DFT results

crystal & space group & system & theory & remark & substitution energy [eV] \\
\hline
Ag$_{3}$SbTe$_{4}$ & Pmn2$_{1}$ & tin replacing antimony, 1 in every 4 substituted & SevenNet-l3i5 (machine-learned potential) & - & -0.51 \\
Zr$_{2}$MgN$_{3}$ & Pnma & cadmium replacing magnesium, 1 in every 8 substituted & DFT-HSE06 & - & 3.38 \\
AlGa$_{4}$Ni & I4/mcm & indium replacing gallium, 1 in every 16 substituted & PET-MAD-S 1.6 (machine-learned potential) & - & 0.46 \\
CaCl2 & P42/mnm & Na substituting for Ca, 1 in 8 & SevenNet-0 (machine-learned potential) & - & 3.01 \\
CaNiN & P42/mmc & P substituting for N, 1 in 8 & mBEEF & doubtful: it includes the strain energy of another functional's geometry & 1.34 \\
V$_{2}$MgO$_{4}$ & I4$_{1}$/amd & zinc replacing vanadium, 1 in every 8 substituted & r2SCAN+D3(BJ)-ATM & doubtful: the reference from which the result counts may be unsound & 2.20 \\
Ti$_{3}$Zr$_{2}$HfN$_{6}$ & P2/m & carbon replacing nitrogen (next to 4 Ti and 2 Zr), 1 in every 12 substituted & SG4 & doubtful: it includes the strain energy of another functional's geometry & 1.57 \\
Al$_{4}$Ga$_{3}$P$_{4}$As$_{3}$ & R3m & tellurium replacing phosphorus (site 2 of 4), 1 in every 12 substituted & DFT-PBEsol & - & 1.25 \\